{"compound": "Ti2SiGe3", "space_group": "Cm, monoclinic", "method": "PBEsol", "enthalpy of formation [eV/atom]": -0.39}
{"compound": "Sn4Ga2Au2SrBa", "space_group": "Amm2, orthorhombic", "method": "rVV10", "remark": "doubtful: it includes the strain energy of another functional's geometry", "enthalpy of formation [eV/atom]": -0.50}
{"compound": "Al4Co5MnFe2", "space_group": "I4/mmm, tetragonal", "method": "MACE-MPA-0 (machine-learned potential)", "enthalpy of formation [eV/atom]": -0.34}
{"compound": "Ag3HF2", "space_group": "P-3m1, trigonal", "method": "rev-vdW-DF2", "enthalpy of formation [eV/atom]": -0.61}
{"compound": "BiAuF4", "space_group": "I41/amd, tetragonal", "method": "r²SCAN+D4", "enthalpy of formation [eV/atom]": -1.79}
{"compound": "Zn2MgO3", "space_group": "P31m, trigonal", "method": "LDA", "remark": "doubtful: it includes the strain energy of another functional's geometry", "enthalpy of formation [eV/atom]": -2.15}
{"compound": "ZnCuAuHf", "space_group": "F-43m, cubic", "method": "r²SCAN+SOC", "enthalpy of formation [eV/atom]": -0.34}
{"compound": "AlNbTaTi", "space_group": "F-43m, cubic", "method": "LDA", "enthalpy of formation [eV/atom]": -0.14}
{"compound": "Pb5Sn3Se8", "space_group": "R-3m", "method": "HSE06", "enthalpy of formation [eV/atom]": -0.52}
{"compound": "AuSbO4", "space_group": "I-4, tetragonal", "method": "PBEsol", "remark": "doubtful: two programs disagree under PBEsol", "enthalpy of formation [eV/atom]": -0.67}
{"compound": "ZnSc2Mg", "space_group": "P4mm, tetragonal", "method": "MACE-MPA-0 (machine-learned potential)", "enthalpy of formation [eV/atom]": -0.13}
{"compound": "Zn2STe", "space_group": "I-42d, tetragonal", "method": "MACE-MPA-0 (machine-learned potential)", "enthalpy of formation [eV/atom]": -0.62}